Simulation summary

Sn2CGe in R3m / PET-MAD-S 1.6 (machine-learned potential) / volume 21.9 Å³ per atom
wurtzite AlP in #186 / MACE-MPA-0 (machine-learned potential) / volume 20.8 Å³ per atom
ordered Ga0.5Al0.5As in #8 / PBEsol / volume 23.0 Å³ per atom
FeSiAs in #216 / LDA / volume 13.6 Å³ per atom